- (V_O + 2F) defect near the interface of Si$_4$O$_5$N$_2$ with the Si(001) substrate, 0.6 Å into the a-Si$_4$O$_5$N$_2$ from interface 1: r2SCAN meta-GGA (remark: one site in one model; its depth differs with its charge; not checked against measurements) binding energy (positive if bound) relative to 2 separate atoms of interstitial F 4.7 Å into the amorphous Si4O5N2 (Fermi level at the VBM of Si) 4.61 eV, binding energy (positive if bound) relative to 2 separate atoms of interstitial F 4.7 Å into the amorphous Si4O5N2 (Fermi level at mid-gap of Si) 3.85 eV, binding energy (positive if bound) relative to 2 separate atoms of interstitial F 4.7 Å into the amorphous Si4O5N2 (Fermi level at the CBM of Si) 3.09 eV